We ran r2SCAN on a Mo(W) center in hexagonal CCr2N3W2 in P-6m2, #187 (with 5.56% molybdenum) and found that its density of states within about 0.4 eV of the Fermi level is 0.552 states/eV per atom.
We ran HSE06 on the (100) surface of HgZnTe2 in Pmn21 (8.9 Å film) and found that its calculated band gap is 1.8 eV.
We ran LDA on the (110) surface of ZnIn8 in I4/mmm (14.0 Å film) (remark: doubtful: it includes the strain energy of another functional's geometry) and found that its surface energy is 0.5 J/m².
When a (10-11) slab of rubidium hafnium chloride Rb2HfCl6 (~12 Å thick ({111} of the parent cubic lattice), outermost Rb replaced by Cs) is calculated with PBEsol, the electron affinity is 2.5 eV.
When the (11-20) surface of Ba2PtPdGa6 in R-3m (9.8 Å film) is calculated with PBEsol (remark: doubtful: the cells may differ in a second way, such as a distortion that only some of them made, so their differences needn't come from the stated change), the work function is 3.9 eV.
When a neutral C(Mo) center (site 1 of 2) in trigonal C3MoSiTi in P3m1, #156 (simulation box of 48 atoms) is calculated with HSE06, the density of states within about 0.4 eV of the Fermi level is 0.140 states/eV per atom.
We ran optB88-vdW on a Bi(Se) center (site 2 of 3) in monoclinic PSe3Sn in P21/c, #14 (1/24 substitution) and found that its calculated widest gap near the Fermi level is 0.865 eV and its calculated gap between filled and empty levels is 0.000 eV. As measured, undoped PSe3Sn (P21/c) has a band gap of 1.73 eV (single crystal).
We ran PBEsol on the rhombohedral hafnium titanium carbide HfTi2C2 (11-20) surface in R-3m, #166 (6.3 Å thick film) and found that its density of states within about 0.2 eV of the Fermi level is 0.864 states/eV per atom.
We ran PET-OMAD-S (machine-learned potential) on tetragonal silver telluride Ag3Te2 in P-421m, #113 and found that its volume is 25 Å³ per atom.
When the orthorhombic rubidium carbide RbC (010) surface in Pnma, #62 (7.0 Å thick film) is calculated with HSE06, the calculated band gap is 3.0 eV.
We ran HSE06 on the tetragonal hafnium titanium oxide Hf2TiO6 (001) surface in P42/mnm, #136 (9.4 Å thick film) and found that its surface energy is 2.0 J/m².
We ran OFR2 on the monoclinic BGa4NP4 (010) surface in Cm, #8 (7.2 Å thick film) and found that its ionization potential is 5.1 eV.
When the orthorhombic Ca-Cu-In compound CaCu2In (001) surface in Pmma, #51 (21.5 Å thick film) is calculated with r2SCAN, the surface energy is 0.7 J/m².
We ran HSE06 on the monoclinic calcium aluminum fluoride Ca2AlF8 (100) surface in C2/m, #12 (13.1 Å thick film) and found that its calculated band gap is 0.0 eV.
We ran PET-OMat-S (machine-learned potential) on trigonal Hf-V-Mo-W compound HfV8Mo2W in P3m1, #156 and found that its bulk modulus is 189 GPa.
We ran HSE06 on a (110) slab of W-Ir-Co compound WIr3Co2 (slab thickness of about 8 Å, indexed in the ordered cell, Co atoms nearest the surface replaced with Cu) and found that its density of states within about 0.2 eV of the Fermi level is 0.447 states/eV per atom, its spin polarisation near the Fermi level is 2.50 % and its largest spin moment on one atom is 2.220 μB.
We ran r2SCAN on In substituting for Ga (11-fold site) in YZnGa5 in P4/mmm (1 in 20) and found that its substitution energy is 0.1 eV.
We ran PBEsol on a (101) slab of Ca-Sc-Pd compound Ca2ScPd3 (slab thickness of about 10 Å, indexed in the ordered cell, Ca atoms nearest the surface replaced with Sr) and found that its work function is 3.0 eV.
When trigonal titanium cobalt nickel silicide Ti2CoNi2Si4 in P3m1, #156 is calculated with PBEsol, the calculated band gap is 0.0 eV.
We ran SCAN+rVV10 on a two-dimensional crystal of hexagonal ordered GaTe0.5S0.5 in P63mc, #186 (1-layer-thick film) (remark: doubtful) and found that its electron affinity is 3.7 eV.
When the orthorhombic iron boride Fe3B4 (010) surface in Immm, #71 (7.4 Å thick film) is calculated with GAM, the net magnetic moment is 0.7 μB per atom.
When monoclinic Au-Ag-Pd-Sn compound Au2Ag3Pd5Sn2 in Cm, #8 is calculated with PBEsol, the density is 12.49 g/cm³, the mean distance to the nearest neighbour is 2.787 Å, the lattice constant a is 6.004 Å, the lattice constant b is 9.192 Å, the lattice constant c is 7.314 Å and the β of the conventional cell is 101.8 °.
When the orthorhombic ordered Ge0.5Si0.5C (100) surface in Ama2, #40 (7.9 Å thick film) is calculated with r2SCAN+SOC, the electron affinity is 4.7 eV.
We ran HSE06 on orthorhombic Ni-Li-Cu compound Ni7LiCu4 in Pmm2, #25 and found that its calculated band gap is 0.0 eV.
When a Be(Mg) center in NiAs-type MgTe in P63/mmc, #194 (with 25% beryllium) is calculated with HSE06, the calculated widest gap near the Fermi level is 1.708 eV and the calculated gap between filled and empty levels is 1.708 eV. Measurements on undoped MgTe (zincblende, F-43m) find a band gap of 3.4 eV (direct, low temperature).
When a neutral Al(As) center (site 1 of 2) in tetragonal ordered In0.4Al0.6As0.8Sb0.2 in I-4m2, #119 (supercell size: 30 atoms, reference: pure elements) is calculated with r2SCAN, the formation energy is 3.2 eV.
When Ga5SbAs2Se3 in Pmm2 is calculated with HSE06, the volume is 25 Å³ per atom.
We ran HSE06 on a Zr(La) center in Th3P4-type La3Se4 (1/12 substitution) and found that its substitution energy is 2.1 eV.
We ran MS0 on the orthorhombic perovskite CdO3Sn (100) surface (11.2 Å thick film) and found that its electron affinity is 5.1 eV.
We ran LDA on the (110) surface of Ir2ZnAl in Fm-3m (12.7 Å film) (remark: doubtful) and found that its density of states within about 0.2 eV of the Fermi level is 0.569 states/eV per atom.
When CaAu6Zn6 in C2/m is calculated with LDA, the density of states within about 0.4 eV of the Fermi level is 0.286 states/eV per atom.
When a Cu(Co) center in L21 AlCo2Nb (with 25% copper) is calculated with PBEsol+DMFT, the largest lasting moment of a d shell in the paramagnet is 0.853 μB and the largest instantaneous moment of a d shell is 1.722 μB.